Simulation summary

Stillinger-Weber (force field) gives rhombohedral Hg2 S6 Te1 Zn5 (R3m) a polycrystalline shear modulus in the Voigt-Reuss-Hill approximation of 32.17 GPa, a Young's modulus (Voigt–Reuss–Hill average) of 86.81 GPa, a c11 of 159.3 GPa, a c12 of 79.94 GPa, a c13 of 66.06 GPa and a c33 of 129.2 GPa.